First-principles data

According to HSE06, a (11-20)-oriented surface of Ge₃Se₂Sn₂Te₃ (R3m) (8.3 Å thick) has a theoretical lowest direct bandgap of 1.299 eV.
According to optPBE-vdW, BeHg₂S₃ (Cmc2₁) has an atomic volume of 22.1 Å³/atom.
At the BLYP level, a neutral O vacancy (site 3 of 3) in Ag2P2O7 (C2/m) (33-atom cell) shows a density of states within about 0.4 eV of the Fermi energy of 0.320 states/eV per atom.
At the PBEsol level, a (001) surface slab of AuCsTe (thickness ≈ 14 Å, Na substituted for the outermost Cs) shows an EA of 3.59 eV.
According to r2SCAN, a neutral platinum-on-silver antisite defect (Pt(Ag)) in AgMgPdPt (Pmmm) (simulation box of 32 atoms) has an average outward movement of the atoms coordinating the defect site of -0.022 angstrom and a greatest distance moved by any host atom of 0.050 angstrom.
According to SCAN+rVV10, GeAs2Te4 (R-3m) has a theoretical largest gap near E_F of 0.275 eV and a theoretical HOMO-LUMO gap of 0.275 eV.
At the HSE06 level, germanium at the aluminum position (Ge(Al)) (next to 6 Al and 8 Ni) in Al₄CuNi₂Pt (P4mm) (site fraction 1/16) (remark: doubtful: it includes the strain energy of another functional's geometry) shows a substitutional energy of 1.02 eV.
According to r2SCAN, EuFe2Si2 (I4/mmm) has a total magnetic moment per atom of 1.64 μB per atom.
According to r2SCAN, Al₆Ga₂N₅P₃ (Cm) has a lattice constant a of 5.834 angstrom, a cell parameter along the b axis of 3.369 angstrom and a lattice parameter c of 22.70 angstrom.
At the LDA level, fluorine at the oxygen position (F(O)) (site 3 of 3) in Ca₃Cu₂O₅ (Immm) (10% F-doped) (remark: doubtful: the average over energy may be far from the value at the Fermi level itself, and can even change the other way) shows a density of states within about 0.4 eV of the Fermi energy of 0.177 states/eV per atom.
According to HSE06, a neutral missing hafnium atom (v(Hf)) (next to 3 C and 3 N) in CHf₂N₅Nb₄ (P3m1) (simulation box of 48 atoms) has a density of states within about 0.4 eV of the Fermi energy of 0.235 states/eV per atom.
At the HSEsol level, a (10-10)-oriented surface of Al₃Ga₂RuSc₃ (P-62m) (5.7 Å thick) shows a density of states within about 0.2 eV of the Fermi energy of 0.831 states/eV per atom.